Computed values

Compound	Space group	Functional	Result
PrZn2Al2	I4/mmm	r2SCAN meta-GGA	total e–ph coupling constant 0.27; proportion of the total e-ph coupling strength λ carried by the three lowest-lying branches 31 %; superconducting critical temperature T_c in the absence of 4f moments 0.00 K; superconducting critical temperature T_c in anisotropic theory with 4f magnetism ignored 0.00 K; phonon-enhanced Sommerfeld coefficient 4.3 mJ/(K² mol of formula units); total density of states at E_F (spin up + spin down) 0.28 per eV per atom
Li2IrIn	F-43m	r2SCAN meta-GGA	total e–ph coupling constant 0.27; proportion of the total e-ph coupling strength λ carried by the three lowest-lying branches 60 %; superconducting transition temperature 0.00 K; anisotropic T_c 0.00 K; phonon-enhanced Sommerfeld coefficient 3.5 mJ/(K² mol of formula units); total density of states at E_F (spin up + spin down) 0.29 per eV per atom
Ca2Pt3CuSi4	P-4m2	PBEsol + spin-orbit coupling	total e–ph coupling constant 0.52; proportion of the total e-ph coupling strength λ carried by the three lowest-lying branches 37 %; superconducting transition temperature 0.99 K; anisotropic T_c 1.0 K; superconducting transition temperature from the McMillan formula 1.2 K; critical temperature T_c estimated with the Allen–Dynes equation 1.3 K
Sr2Pt2Cu	Immm	PBEsol + spin-orbit coupling	total e–ph coupling constant 0.22; proportion of the total e-ph coupling strength λ carried by the three lowest-lying branches 41 %; superconducting transition temperature 0.00 K; anisotropic T_c 0.00 K; phonon-enhanced Sommerfeld coefficient 5.3 mJ/(K² mol of formula units); total density of states at E_F (spin up + spin down) 0.37 per eV per atom